Calculated properties

tetragonal strontium magnesium tin silicide (SrMg₂SnSi) [I4mm] by r²SCAN+D3(BJ)-ATM+SOC -> ΔHf -0.44 eV atom⁻¹
trigonal Ga₄PAs₃ [P3m1], neutral As vacancy (V_{As}) (site 2 of 6), simulation box of 48 atoms by r²SCAN+D3(BJ)-ATM -> calculated gap between the highest occupied and lowest unoccupied levels 0.000 eV
cubic intermetallic VMn₂Co [Fm3̄m], (110) facet, film 6.0 angstroms in thickness by DFT (r2SCAN) (remark: doubtful) -> magnetization M 1.45 Bohr magnetons per atom
rhombohedral lithium iridium bismuth oxide (LiIrBi₂O₆) [R3], Te incorporated on the Bi sublattice (Te_{Bi}) (site 1 of 2), 1 of 8 replaced by SG4 -> mean density of states in a window of roughly ±0.4 eV centred on EF 0.445 states/eV per atom
tetragonal intermetallic RhPd₁₂Ag₃ [P4/mmm], neutral Pd vacancy (V_{Pd}) (site 3 of 5), 32-atom cell, μi = μi(pure element) by DFT-PBEsol -> E_form 1.35 eV
orthorhombic calcium titanium oxide (CaTi₂O₄) [Cmcm] by DFT (LDA) -> mean density of states in a window of roughly ±0.4 eV centred on EF 0.435 states/eV per atom
hexagonal intermetallic MgIr₂ [P6₃/mmc], (101̄0) facet, film 13.4 angstroms in thickness by hybrid DFT (HSE06) -> work function 4.17 eV
rhombohedral titanium aluminum carbide (Ti₃AlC) [R3̄m], Sn incorporated on the Al sublattice (Sn_{Al}), 1 of 7 replaced by BEEF-vdW (remark: doubtful: it includes the strain energy of another functional's geometry) -> substitution energy 0.04 eV
Cu2Sn3 [P63/mmc], (0001) surface, 6.3 Å film by DFT (r2SCAN) -> work function 4.15 eV
orthorhombic iron cobalt germanide (Fe₂Co₅Ge) [Pbam], (100) facet, film 12.2 angstroms in thickness by HISS (remark: doubtful) -> work function 3.96 eV
hexagonal intermetallic Zr₃Nb₂Sn₃ [P6₃/mcm], Cd incorporated on the Sn sublattice (Cd_{Sn}), 1 of 12 replaced by mBEEF (remark: doubtful: it includes the strain energy of another functional's geometry) -> substitution energy 1.39 eV
tetragonal intermetallic Sc₂NiAl [P4/mmm], (110) facet, film 11.3 angstroms in thickness by HSEsol -> mean density of states in a window of roughly ±0.2 eV centred on EF 0.603 states/eV per atom
tetragonal intermetallic TiRh₅Zn₂ [I4/mmm], (100) facet, film 9.8 angstroms in thickness by HSE12 -> mean density of states in a window of roughly ±0.2 eV centred on EF 0.421 states/eV per atom
trigonal intermetallic Sc₃Ir₂Co [P3̄m1] by HISS -> magnetization M 0.08 Bohr magnetons per atom
Ca3InO [P63/mmc] by DFT-PBEsol -> calculated band gap 0.00 eV
rhombohedral calcium bismuth sulfide (Ca₂BiS) [R3̄m], (112̄0) facet, film 4.0 angstroms in thickness by DFT-PBEsol -> surface energy γ 0.65 J m-2
rhombohedral KBr₃ (potassium tribromide) [R3̄m], (112̄0) facet, film 10.6 angstroms in thickness by DFT (r2SCAN) -> VBM depth below vacuum 6.48 eV
tetragonal indium gallium aluminum phosphide (InGaAl₂P₄) [I4̄2m], (100) facet, film 11.1 angstroms in thickness by hybrid DFT (HSE06) -> electron affinity (EA) 3.94 eV
hexagonal intermetallic Ba₂CuZn [P6₃/mmc], (101̄0) facet, film 11.6 angstroms in thickness by hybrid DFT (HSE06) (remark: doubtful: the k-mesh, or the interpolation on it, may be too coarse) -> work function 2.54 eV
GaAl3AsSb3 [P3m1], (11-20) surface, 4.3 Å film by sX-LDA -> calculated band gap 1.90 eV
monoclinic Cs₂In₂As₂O [C2/m], (110) facet, film 12.1 angstroms in thickness by HSE12 -> VBM depth below vacuum 3.76 eV
orthorhombic intermetallic CrRh₂ [Cmcm], (010) facet, film 6.8 angstroms in thickness by hybrid DFT (HSE06) (remark: doubtful: it includes the strain energy of another functional's geometry) -> surface energy γ 2.99 J m-2
tetragonal intermetallic Pt₅Cu₄ [I4/mmm] by MEAM (force field) -> volume per atom 13.8 Å³ per atom
monoclinic GaAl₄InP₃Sb₃ [Pm] by DFT (r2SCAN) -> mean bond length at the Al site for 4-fold coordination 2.520 angstrom, mean bond length at the In site for 4-fold coordination 2.625 angstrom
Hf2Mn3Ga [P63/mmc], (10-10) surface, 12.7 Å film by hybrid DFT (HSE06) -> mean density of states in a window of roughly ±0.2 eV centred on EF 0.437 states/eV per atom, spin polarization near the Fermi level -13.96 %, maximum spin magnetic moment on a single atom 4.268 μB
trigonal NaNiO₆I [P312], neutral O vacancy (V_{O}), simulation box of 27 atoms by PBEsol+DMFT -> maximum long-time d-shell magnetic moment in the paramagnetic phase 0.126 μB, highest instantaneous on-site magnetic moment of the d electrons 1.229 μB
tetragonal vanadium selenide (V₅Se₄) [I4/m] by r²SCAN+rVV10 -> mean density of states in a window of roughly ±0.4 eV centred on EF 0.704 states/eV per atom
tetragonal intermetallic Ti₄NbGa₃ [I4/mmm] by PET-OMAD-S (machine-learned potential) -> incompressibility 123 GPa
tetragonal intermetallic NiAgAl₂ [P4/mmm], (110) facet, film 6.1 angstroms in thickness by DFT-PBEsol -> work function 4.63 eV
intermetallic HfAg, (001) slab, approximately 13 Å thick by v2-sregTM -> mean density of states in a window of roughly ±0.2 eV centred on EF 0.898 states/eV per atom
monoclinic Cu₂HgSiS₂Se₂ [C2], neutral Si on the Cu site (Si_{Cu}), 32-atom cell, μi = μi(pure element) by hybrid DFT (HSE06) (remark: doubtful: it includes the strain energy of another functional's geometry) -> E_form 3.34 eV
monoclinic cadmium zinc selenide (CdZn₂Se₃) [Cc], (010) facet, film 12.3 angstroms in thickness by DFT (r2SCAN) -> calculated band gap 1.96 eV